Crystal & System & Method & Ti–phenolic O bond length [Å] & Ti–OH bond length [Å] & Minimum Ti–O(H2O) bond distance [Å] & Maximum Ti–O distance to coordinated water [Å] \\
\hline
[Ti(C$_{6}$H$_{4}$O$_{2}$)(OH)(H$_{2}$O)$_{4}$]+ in aqueous media & pentagonal bipyramidal, singlet, ligand bound by 2 phenolic O; ligand, in any protonation state: catecholate & B3LYP-D4/C-PCM with no outer waters & 1.927 & 1.827 & 2.173 & 2.302 \\